Simulation summary

When the reaction OH* + CF3COOH → O2CCF3* + H2O (surface group's replacement) on hydroxylated MgO(111) with 13.1 μ-OH per nm² (lateral cell area of 0.91 nm²) is calculated with ωB97M-V//r2SCAN+rVV10 (remark: not checked against measurements), the E_rxn (separated products vs. separated reactants) is -0.84 eV, the energy of reaction from isolated reactants to adsorbed products, before any product desorbs is -1.31 eV and the desorption energy of the gaseous product is 0.48 eV.

We ran r2SCAN+rVV10 on pseudomorphic Rh on W(110) (remark: this method missed its lab check on wetting) and found that its formation energy per atom of monolayer 1 relative to the unstrained bulk metal (negative = wetting) is -0.83 eV, its formation energy per atom of monolayer 2 relative to the unstrained bulk metal is 0.46 eV, its formation energy per atom of monolayer 3 relative to the unstrained bulk metal is 0.23 eV, its γ(1 ML/substrate) − γ(bare substrate), with μ_metal = E_bulk is -1.87 J m⁻², its adsorption energy per atom of the first monolayer, free-atom reference (positive = exothermic) is 6.61 eV and its first-monolayer subsurface energy relative to the surface overlayer, per atom (negative if burial is favoured) is 0.99 eV.